First-principles data

K₂NdIO₆ (space group Fm3̄m) by r²SCAN -> cell volume per atom 15 A^3/atom
K₂CuAs (space group Cmcm) by r²SCAN+rVV10 -> Pugh's ductility index (B/G) 2.12, speed of sound (longitudinal) 3.53 km s⁻¹, transverse acoustic velocity 1.90 km s⁻¹, average sound speed v_avg 2.12 km s⁻¹, Debye temperature TD 210 K, minimum lattice thermal conductivity 0.45 W m-1 K-1
Ni₃Au₂In₂ (space group R3̄m) by r²SCAN -> cell volume per atom 16 A^3/atom
double perovskite Sr₂LaBiO₆ by r²SCAN -> magnitude of e²qQ/h at the La site 22.8 MHz, highest-frequency La NQR line 4.49 MHz, electric field gradient Vzz at Bi 4.44 ×10²¹ V/m², η of the EFG at Bi 0.74, magnitude of e²qQ/h at the Bi site 45.4 MHz, highest-frequency Bi NQR line 7.21 MHz
HfTi₃Sn₂C₂ (space group P3m1) by HSE -> calculated bandgap energy 0.0 eV
Na2SrTa2O7 (space group I4/mmm) by r²SCAN -> avg. Bader vol. (Na) 9.4 Å3, avg. Bader vol. (Sr) 15.6 Å3, avg. Bader vol. (Ta) 8.9 Å3, avg. Bader vol. (O) 15.4 Å3
Y₂Ni₂Zn₃ (space group C2/m) by r²SCAN -> stiffness coefficient c46 4.0 GPa
Rh2MnGa (space group P4/mmm) by r²SCAN -> average Bader charge of Rh -0.72 e, average Bader charge of Mn 0.87 e, average Bader charge of Ga 0.57 e